* Sr₂Au₂Ge₃ (space group Cmcm, no. 63): DFT (r2SCAN) interband contribution to ε2 at 0.5 eV 25, interband contribution to ε2 at 0.75 eV 16, interband contribution to ε2 at 1 eV 19, interband contribution to ε2 at 1.25 eV 16, interband contribution to ε2 at 1.5 eV 14, interband contribution to ε2 at 2 eV 18